r²SCAN on r²SCAN+rVV10 geometries gives a surface Co atom (bonded to 9 Co, and to 2 C of the adsorbate; 0.2 Å above the adsorbate-free surface's top heavy atom) beside reacted AlEt3 (split into C4H10Al (on Co) and C2H5 (on Co)) on adsorbate-free Co (0001) facet (1.19 nm⁻² coverage) (remark: other products may be lower) a net Bader charge of the cobalt atom in the ground state of 0.15 e, a net Bader charge of the core-ionized cobalt atom, core-hole charge included of 0.03 e, a Co atomic spin moment (ground state) of 1.79 μ_B and a local spin magnetic moment on Co in the core-hole state of 0.46 μ_B.